formula, case, theory, remark, reaction energy between isolated reactants and isolated products [eV]
(0001)-oriented hexagonal La2O3 with a hydroxyl-terminated surface carrying 10.0 OH sites per nm², "reaction [C6H6N]* + HfCl4 → Cl* + [C6H6N]HfCl3 at a full inhibitor layer of aniline (bound by aniline + OH* → C6H6N* + H2O; 3.3 per nm²), cell footprint 1.20 nm²", rev-vdW-DF2//r2SCAN+rVV10, "not checked against measurements; other bonds change too; the slab has a lower form; the surface has many forms, and lower ones may exist", 0.04